First-principles data

RPBE predicts that the (001) surface of EuRu2Ga2B in P4/mmm has a RPBE activation energy for N2* dissociation of 2.03 eV, an Ea(N2(g) dissociative adsorption, RPBE) of 1.81 eV, a dissociative chemisorption energy of N2 with fragments on neighbouring sites at the RPBE level of 0.18 eV, a N2 dissociation TS energy (RPBE) of 1.81 eV and a RPBE molecular adsorption energy of N2 of -0.22 eV.
r2SCAN+rVV10 predicts that BrFeGd in #164 (remark: the magnetic order is undecided) has a magnetic moment of 1.97 μB per atom.
DFT-r2SCAN gives CoTa2 (1 0 1) in #140 (NM calculation) a surface energy γ of 3.02 J/m2.
r2SCAN+rVV10 gives Li3SbS4 (lithium tetrathioantimonate) in #215 a magnetic moment of 0.00 μB per atom.
r2SCAN+rVV10 gives LuOF (lutetium oxide fluoride) in #166 a formation energy of -4.08 eV per atom.
DFT-r2SCAN predicts that Co2Si2Tb in #139 has a formation energy of -0.76 eV per atom.
DFT-r2SCAN gives valentinite (antimony sesquioxide) a magnetic moment of 0.00 μB per atom.
DFT-r2SCAN predicts that Cs2Hg4PbPd3 in #166 has a calculated band gap Eg of 0.00 eV.
DFT-HSE06 gives UN2 in Fm-3m a calculated band gap Eg of 1.46 eV.
DFT-r2SCAN gives H|Si1Ge2Si1|NC at −2% strain with 10.5×10¹² electrons per cm² a Stark shift of Eg of -50 meV, a VG of 2.09 V and a capacitance equivalent thickness of 1.70 nm.
DFT-r2SCAN gives CuF4Na3 in #164 an ion-clamped dielectric constant (r²SCAN) of 2.44.
DFT-r2SCAN predicts that YOBr (yttrium oxide bromide) in #166 has an ion-clamped dielectric constant (r²SCAN) of 3.59.